First-principles data

1. TiAg3S4 in P-43m, #215, constrained to the TiAg3Se4 lattice: mBEEF DOS near EF (about ±0.2 eV) 0.628 states/eV per atom
2. Pb2TiSe2S2 in Fmm2, #42, constrained to the Cd2TiSe2S2 lattice: rVV10 DOS near EF (about ±0.2 eV) 0.163 states/eV per atom
3. ZnZr2N in R3m, #160, constrained to the MgZr2N lattice: vdW-DF2 DOS near EF (about ±0.2 eV) 0.721 states/eV per atom, Fermi velocity averaged over the Fermi surface 2.973 10⁵ m/s
4. Ag3Zn in I4/mmm, #139: DFT (LDA) DOS near EF (about ±0.2 eV) 0.278 states/eV per atom, Fermi velocity averaged over the Fermi surface 13.16 10⁵ m/s